Simulation summary

BaY2GeN4 (Cmcm)
functional: r2SCAN
mh* along a: 0.49 m0
m*h,b: 20 m0
c-axis hole effective mass: 36 m0

MnSnVCl6 (P-31c)
functional: r2SCAN+U+rVV10
hole effective mass mh* in the (001) plane: 9.5 m0
c-axis hole effective mass: 37 m0

HoMn₂O₅ (Pbam, no. 55)
functional: r2SCAN+U
c-axis hole effective mass: 4.2 m0
mh* along a: 4.4 m0

Cs₂MnS₂ (Ibam, no. 72)
functional: r2SCAN+rVV10
c-axis hole effective mass: 3.1 m0
mh* along a: 11 m0
m*h,b: 33 m0

C₁₂H₂₂BN (P2₁, no. 4)
functional: r2SCAN+rVV10
effective mass of holes at 12° to the c-axis: 2.0 m0
hole effective mass at 12° from the a* axis: 8.3 m0

CdAu₂F₁₂ (C2/c, no. 15)
functional: r2SCAN
hole effective mass at 3° from the a* axis: 6.5 m0
effective mass of holes at 3° to the c-axis: 18 m0
m*h,b: 20 m0

Er₃CuSnS₇ (P6₃, no. 173)
functional: r2SCAN
hole effective mass mh* in the (001) plane: 1.0 m0
c-axis hole effective mass: 2.7 m0

Ag₂ZnSiO₄ (Pc, no. 7)
functional: r2SCAN
effective mass of holes at 17° to the c-axis: 2.4 m0
hole effective mass at 17° from the a* axis: 8.6 m0
m*h,b: 13 m0

RbBaUSe₄ (I4mm, no. 107)
functional: r2SCAN+rVV10
hole effective mass mh* in the (001) plane: 0.99 m0
c-axis hole effective mass: 0.50 m0

LaTiNbO6 (Pna21)
functional: r2SCAN
c-axis hole effective mass: 2.4 m0
mh* along a: 4.5 m0
m*h,b: 8.9 m0

C₂₆H₂₆Cd₂N₄O₁₀ (P-1, no. 2)
functional: r2SCAN+rVV10
mh* (8° from b): 21 m0

Lu₂V₂O₇ (P1, no. 1)
functional: r2SCAN+U
hole mass 6° off [10−1]: 1.4 m0
effective mass of holes at 9° to the ac-plane normal: 4.8 m0
hole mass 19° off [101]: 11 m0

Hg₃BeSe₄ (I-42m, no. 121)
functional: r2SCAN+rVV10
hole effective mass mh* in the (001) plane: 0.59 m0
c-axis hole effective mass: 0.55 m0

RbTlAgBr₆ (C2, no. 5)
functional: r2SCAN+rVV10
m*h,b: 3.5 m0
c-axis hole effective mass: 13 m0
effective mass of holes normal to the (100) plane: 16 m0

Al₂GeS₄ (C2/m, no. 12)
functional: r2SCAN
hole eff. mass (10° from a): 0.18 m0
m*h,b: 0.22 m0
hole effective mass at 10° from the c* axis: 1.4 m0

Al₇S₁₀ (R32, no. 155)
functional: r2SCAN
hole effective mass mh* in the (001) plane: 21 m0
c-axis hole effective mass: 1.7 m0

Y2Zr2S7 (Imm2)
functional: r2SCAN
m*h,b: 0.31 m0
mh* along a: 0.63 m0
c-axis hole effective mass: 2.8 m0

Ca₃Mn₃N₅ (P-1, no. 2)
functional: r2SCAN
hole mass 16° off [011]: 3.3 m0
hole mass 9° off [01−1]: 5.0 m0
hole eff. mass (5° from a): 5.4 m0

orthorhombic Y₂Mo₃O₁₂ (Pbcn, no. 60)
functional: r2SCAN
c-axis hole effective mass: 8.2 m0
m*h,b: 10 m0
mh* along a: 17 m0

AgCdF₆ (P-1, no. 2)
functional: r2SCAN
hole mass 21° off [1−11]: 2.3 m0
hole mass 15° off [1−1−1]: 7.2 m0
hole mass 3° off [11−1]: 11 m0

KCaCo₂Cl₈ (P-1, no. 2)
functional: r2SCAN+U+rVV10
hole mass 9° off [11−1]: 2.9 m0
effective mass of holes at 28° to the ac-plane normal: 6.4 m0
hole mass 16° off [1−10]: 13 m0

C₃H₅ClN₄O₄ (P2₁/c, no. 14)
functional: r2SCAN+rVV10
m*h,b: 19 m0
c-axis hole effective mass: 20 m0

GaBO₃ (Pnma, no. 62)
functional: r2SCAN
m*h,b: 3.2 m0
c-axis hole effective mass: 8.2 m0
mh* along a: 10 m0

C₄H₃BF₂LiNO₄ (Pnma, no. 62)
functional: r2SCAN+rVV10
m*h,b: 1.6 m0